First-principles data

* NbFe2Pd9 (P4/mmm), neutral Fe-on-Pd antisite (site 2 of 4), 48-atom cell, from the pure elements: PET-OMat-S (machine-learned potential) (remark: not the ground state) formation energy 0.17 eV
* rhombohedral AgCuNiSn (R3̄m), neutral V_Sn (next to 2 Cu and 6 Ni), 32 atoms per supercell, pure elements as reference: SevenNet-l3i5 (machine-learned potential) formation energy 1.09 eV